DFT results

r2SCAN+rVV10 gives C8H14N2O7S2 (P2/c) a calculated least direct gap of 3.90 eV.
r2SCAN+rVV10 shifted to the HSE06 gap gives phosphonium bromide (PH4Br) (P4/nmm) a refractive index at 589 nm (across c) of 1.96 and a refractive index at 589 nm (along c) of 2.00.
r2SCAN+U+rVV10 gives CdCl6CrIn2 (I4/m) a hole mass (in the ab plane) of 2.5 m_e and a hole mass (along c) of 0.82 m_e.
r²SCAN predicts that Ce6TiSi2S14 (P3) has a mean Bader charge (Ce) of 1.89 e, a mean Bader charge (Ti) of 1.55 e, a mean Bader charge (Si) of 2.72 e and a mean Bader charge (S) of -1.31 e.
r²SCAN predicts that CuGe2PdSr (I-4m2) has a nearest neighbours (Cu–Ge) of 2.50 Å, a nearest neighbours (Pd–Ge) of 2.50 Å and a nearest neighbours (Sr–Ge) of 3.33 Å.
r²SCAN gives Au6Pd2V (C2/m) a states at the Fermi level of 0.38 per eV per atom.
r2SCAN shifted to the HSE06 gap predicts that F6HgRbSc (P312) has a refractive index at long wavelengths of 1.47, an electronic permittivity of 2.15, a refractive index at 589 nm of 1.48, a birefringence at long wavelengths of 0.036, a birefringence at 589 nm of 0.039 and a Abbe number of 58.
r2SCAN+rVV10 gives ordered AgInSe0.5S1.5 (C2) an electrons per atom (filled shells, Ag 4d) of 9.8, a band centre from the valence band top (filled shells, Ag 4d) of -3.05 eV, an electrons per atom (filled shells, In 5s) of 1.0, a band centre from the valence band top (filled shells, In 5s) of -6.69 eV, an electrons per atom (filled shells, In 5p) of 1.5 and an electrons per atom (filled shells, Se 4p) of 4.7.